Calculated properties

At the HSE06 level, Mg on B's site in BN (F-43m) (charge +1, spin 1, about C3v symmetry, nucleus: B with 4 N at 1.51 to 1.58 Å, 1.51 Å from the atom with the most spin, mean of 3 alike) (remark: probably depends on the cell's size; in a test radical the isotropic part was over 25% off the all-electron value) shows a boron-11 hyperfine tensor eigenvalue closest to zero of -5.88 MHz, a ¹¹B principal hyperfine component A2 (intermediate in magnitude) of -6.96 MHz, a ¹¹B hyperfine tensor eigenvalue of largest magnitude of -7.94 MHz and a core contribution to A_iso(¹¹B) of 0.40 MHz.